Calculated properties

DFT-PBEsol run on B20 chromium monogermanide, at a pressure of 9 GPa finished: net magnetization = 0.27 μB/atom
vdW-DF-cx run on Sc5PSe4 in I4/m, +0.8% uniaxial strain along [100] finished: density of states N(E) averaged over approximately E_F ± 0.2 eV = 0.500 states/eV per atom
rMS-RPBEl run on Mg4Hf4Cu3AgAu4 in P-43m finished: density of states N(E) averaged over approximately E_F ± 0.4 eV = 0.452 states/eV per atom
r2SCAN+SOC run on Gd3O in P6322 finished: density of states N(E) averaged over approximately E_F ± 0.2 eV = 0.682 states/eV per atom, largest on-site spin moment = 7.088 Bohr magnetons, maximum absolute local orbital moment = 0.026 Bohr magnetons
DFT-HSE06 run on Mn2TaS4 in C2/m finished: computed energy band gap = 0.00 eV
OFR2 run on CaFeSb2O6 in R3, at the lattice parameters of CaFeBi2O6 finished: largest on-site spin moment = 3.591 Bohr magnetons, median of the energy distribution of optical transitions = 4.644 eV
DFT-HSE06 run on CsLaOTe in R3m finished: computed lowest direct bandgap = 1.500 eV
DFT-HSE06 run on Ga7NP3As3 in R3m, at a pressure of 1.5 GPa finished: computed energy band gap = 0.00 eV
r2SCAN+D3(BJ) run on C10H9BrClNO2 in P21, at a pressure of 2 GPa finished: directional harmonic mean hole mass ⟨1/m_h*⟩⁻¹ = 3.198 m_0
optB86b-vdW run on In2BiTe in P4/mmm finished: average volume per atom = 30.5 Å^3/atom
DFT-r2SCAN run on Mg2ZrTiO6 in R3, (11-20) biaxial strain, ε_∥ = +2.4%, ε_⊥ = 0 finished: computed energy band gap = 3.79 eV
DFT-r2SCAN run on BaSrIr2Rh4In8 in P2/m finished: cell parameter a = 7.803 Å, b lattice parameter = 4.502 Å, unit-cell edge length c = 10.40 Å, ρ = 9.099 g/cc, ⟨d_NN⟩ = 2.830 Å, angle β between the conventional lattice vectors a and c = 104.4 deg